LDA run on trigonal Zr3CN2 (#164) (remark: doubtful: it includes the strain energy of another functional's geometry) finished: energy difference ΔE with respect to the C2/m arrangement having 44% dissimilar-atom pairs = 8.881 meV per atom
AM05 run on monoclinic Hf3CN2 (#12) (remark: doubtful: it includes the strain energy of another functional's geometry) finished: energy difference ΔE with respect to the C2/m arrangement having 44% dissimilar-atom pairs = -5.647 meV per atom
PBE run on trigonal Sc2InN3 (#164) finished: energy difference ΔE with respect to the C2/m arrangement having 44% dissimilar-atom pairs = -5.281 meV per atom